| Crystal | Symmetry | System | Theory | Remark | Result |
|---|---|---|---|---|---|
| MoWNi8 intermetallic | P2/m, No. 10 | - | HSE06 | doubtful: the cell isn't fully relaxed | ΔEf 0.10 eV/atom |
| MgSbAs | Cmc21 | - | r²SCAN | - | ΔEf -0.27 eV/atom |
| Cs2AgFeCl6 | Fm-3m | (110) surface, 10.7 Å film | PBEsol | not the ground state | max. atomic spin moment ms 3.789 μ_B |
| magnesium hafnium titanium nitride Mg3Hf2TiN6 | C2/m, No. 12 | (100) slab, 13.2 Å thin film | PBEsol | - | conduction band minimum below the vacuum level 3.08 eV |
| RuAl6 intermetallic | Cmcm, No. 63 | palladium-on-aluminum substitution (site 3 of 3), 1 in every 24 substituted | vdW-DF-C09 | doubtful: it includes the strain energy of another functional's geometry | energy of substitution -0.92 eV |
| SSb6Se3Te5 | P1, No. 1 | - | HSEsol | - | calculated largest Eg near the Fermi energy 0.433 eV; calculated E_gap (HOMO-LUMO) 0.433 eV |
| AsCoTe | P2_13, No. 198 | (001) slab, 8.9 Å thin film | LDA | doubtful: it includes the strain energy of another functional's geometry | surface energy 1.04 J/m2 |
| BaMoO4 (barium molybdate) | I4_1/amd, No. 141 | phosphorus-on-oxygen substitution, 1 in every 32 substituted | vdW-DF-cx | - | net spin magnetization integrated over the cell 1 μ_B; max. atomic spin moment ms 0.676 μ_B |
| Ir2Co intermetallic | C2/m, No. 12 | manganese-on-cobalt substitution, 25% Mn-doped | HSE06 | - | density of states within about 0.4 eV of the Fermi energy 0.585 states/eV per atom; spin polarization around the Fermi energy 4.35 %; net spin magnetization integrated over the cell 10.25 μ_B; max. atomic spin moment ms 3.839 μ_B |
| In5P2As2Sb | Cm | (010) surface, 6.5 Å film | r²SCAN | - | conduction band minimum below the vacuum level 4.42 eV |
| Hf2Zr2SSe7 | P3m1 | neutral Se vacancy (site 5 of 7), 48-atom cell, from the pure elements | rVV10 | - | formation energy 3.74 eV |
| As2BaSe6Te2 | P-1, No. 2 | - | r²SCAN | - | average volume per atom 31.8 Å³/atom |
| lithium calcium antimonide Li4CaSb2 | R-3m, No. 166 | (11-20) slab, 9.3 Å thin film | HISS+SOC | - | calculated VBM–CBM gap 1.67 eV |
| AlHRbSb | R3m, No. 160 | (11-20) slab, 4.4 Å thin film | r2SCAN+SOC | doubtful: it includes the strain energy of another functional's geometry | surface energy 0.36 J/m2 |
| ScTaS4 | P2/m | sheet, 3 layers | HSE06+D3 | - | VBM depth below vacuum 6.63 eV |
| Mg2Pd10AlGa3 | Amm2 | - | SG4 | - | density of states within about 0.4 eV of the Fermi energy 0.355 states/eV per atom; formation energy referenced to the I4/mmm phases of MgPd5Al2 and MgPd5Ga2 -0.651 meV atom⁻¹ |
| NbW2Mo intermetallic | F-43m, No. 216 | - | TM | - | density of states within about 0.4 eV of the Fermi energy 0.476 states/eV per atom |
| Ni4AuIn | F-43m | Hg substituting for Au, 1 in 4 | r2SCAN+SOC | not the ground state; doubtful | density of states within about 0.4 eV of the Fermi energy 1.014 states/eV per atom |
| Ce2NiGa10 | I4/mmm | neutral Ga interstitial, 26-atom cell, from the pure elements | PBEsol | - | formation energy 1.90 eV |
| Ca3CuN2O | P4/mmm | (110) surface, 7.4 Å film | PBEsol | - | work function 3.36 eV |
| Rb2UO4 (rubidium uranate) | I4/mmm, No. 139 | neutral rubidium vacancy, 35-atom host supercell, chemical potentials taken from the elemental phases | r²SCAN | doubtful: it includes the strain energy of another functional's geometry | formation energy 4.27 eV |
| Ag2Cu intermetallic | Fmmm, No. 69 | - | PBEsol | - | lattice constant a 4.013 Å; b-axis length 4.030 Å; cell length c 33.16 Å; density ρ 10.38 g/cm3; average nearest-neighbor distance ⟨dNN⟩ 2.672 Å; shortest interatomic distance 2.447 Å |
| FNbO3Rb2 | I4mm, No. 107 | (100) slab, 4.0 Å thin film | r2SCAN+D3(BJ) | - | VBM depth below vacuum 4.68 eV |
| ScAg2Zn intermetallic | P4mm, No. 99 | (110) slab, 4.7 Å thin film | PBEsol | - | work function 4.00 eV |
| barium gold silicide BaAu3Si | R3, No. 146 | neutral gold vacancy, calculated in a cell of 35 atoms | PBEsol | - | mean outward NN displacement Δr around the defect 0.148 Å; greatest distance moved by any host atom 0.583 Å |
| HfTiF6 | Fm-3m | - | PBEsol+DMFT | - | largest persistent d-electron local moment in the paramagnet 1.969 μ_B; largest unscreened (instantaneous) d-shell local moment 1.992 μ_B |
| MgSc2Pd3 | P-3m1 | (10-10) surface, 4.0 Å film | PBEsol | - | density of states within about 0.2 eV of the Fermi energy 0.600 states/eV per atom |
| TaSnS3Se | P3m1 | P substituting for S (site 2 of 3), 1 in 12 | r2SCAN+D3(BJ)-ATM | - | density of states within about 0.4 eV of the Fermi energy 0.373 states/eV per atom |
| Rh3Co7 intermetallic | P-6m2, No. 187 | ruthenium-on-cobalt substitution (site 2 of 4), 4.76% Ru-doped | PBEsol | - | density of states within about 0.4 eV of the Fermi energy 1.251 states/eV per atom; spin polarization around the Fermi energy -5.23 %; net spin magnetization integrated over the cell 36.96 μ_B; max. atomic spin moment ms 1.802 μ_B |
| Fe2PdB2 | P4/mbm | - | rMS-RPBEl | - | density of states within about 0.4 eV of the Fermi energy 0.567 states/eV per atom; spin polarization around the Fermi energy -28.61 %; max. atomic spin moment ms 2.236 μ_B |
| Pd4NiAl5 | P4/mmm | (110) surface, 4.2 Å film | BEEF-vdW | doubtful: it includes the strain energy of another functional's geometry | surface energy 1.34 J/m2 |
| K4Cu2AsSb | Amm2 | - | PBEsol | - | calculated VBM–CBM gap 1.03 eV |